Mg2Hg5Te7 (R3m) by PET-OMat-S (machine-learned potential) → wavenumber of the lowest-lying optical phonon at the Brillouin zone centre (negative if imaginary) 14.40 cm-1
Pb3S2Te (P-3m1) by PET-OMAD-S (machine-learned potential) → wavenumber of the lowest-lying optical phonon at the Brillouin zone centre (negative if imaginary) 39.82 cm-1
Ti2Rh2AsP (P-4m2) by optB86b-vdW → wavenumber of the lowest-lying optical phonon at the Brillouin zone centre (negative if imaginary) 140.7 cm-1
ordered Rb0.5Li0.5Br (Immm), pressurized to 6 GPa by r2SCAN+D3(BJ)-ATM → wavenumber of the lowest-lying optical phonon at the Brillouin zone centre (negative if imaginary) 55.47 cm-1, mean electronic dielectric constant ε_∞ 2.943, directionally averaged long-wavelength refractive index 1.716
MgHg2Zn5S8 (P3m1) by PET-OMAD-S+D3(BJ) (machine-learned potential) → wavenumber of the lowest-lying optical phonon at the Brillouin zone centre (negative if imaginary) 20.00 cm-1
Rb4HCl2Br (P2/m) by PBEsol+D3(BJ) → wavenumber of the lowest-lying optical phonon at the Brillouin zone centre (negative if imaginary) 34.14 cm-1
Hf8Rh2AgAu (I4/mmm) by r2SCAN → wavenumber of the lowest-lying optical phonon at the Brillouin zone centre (negative if imaginary) 56.09 cm-1
NaAgCdSnO4 (I-4) by r2SCAN → wavenumber of the lowest-lying optical phonon at the Brillouin zone centre (negative if imaginary) 42.88 cm-1